Simulation summary

Task: estimate the r²SCAN result for a complex of Al-site Si and Al-site Si in theta-alumina (charge 0, Cs symmetry, atom: one of the defect's two Si, with 4 O and 1 Si as neighbours).
Answer: single-atom spring constant k_max along the stiffest direction with all other atoms clamped 32.0 eV/Å², middle eigenvalue of the on-site force-constant matrix with all other atoms held fixed 28.5 eV/Å² and smallest eigenvalue of the on-site force-constant matrix with all other atoms held fixed 20.6 eV/Å²

Task: estimate the r²SCAN result for a complex of C-site O and a C-on-Si antisite defect in beta-silicon carbide (3C polytype, charge +1, C3v symmetry, atom: the defect's C, with 3 C as neighbours).
Answer: single-atom spring constant k_max along the stiffest direction with all other atoms clamped 27.4 eV/Å², middle eigenvalue of the on-site force-constant matrix with all other atoms held fixed 26.9 eV/Å² and smallest eigenvalue of the on-site force-constant matrix with all other atoms held fixed 10.8 eV/Å²

Q: What does r²SCAN give for a complex of a P-on-In antisite defect and P-site C in cubic indium phosphide (space group F-43m, cubic) (charge -1, C3v symmetry, atom: the defect's C, with 1 P and 3 In as neighbours)?
A: The single-atom spring constant k_max along the stiffest direction with all other atoms clamped is 20.6 eV/Å², the middle eigenvalue of the on-site force-constant matrix with all other atoms held fixed is 6.79 eV/Å² and the smallest eigenvalue of the on-site force-constant matrix with all other atoms held fixed is 6.77 eV/Å².

Q: What does r²SCAN give for F on O's site next to N on O's site in wurtzite ZnO (space group P63mc) (charge +1, Cs symmetry, atom: the defect's N, with 4 Zn as neighbours)?
A: The single-atom spring constant k_max along the stiffest direction with all other atoms clamped is 18.6 eV/Å², the middle eigenvalue of the on-site force-constant matrix with all other atoms held fixed is 13.2 eV/Å² and the smallest eigenvalue of the on-site force-constant matrix with all other atoms held fixed is 9.55 eV/Å².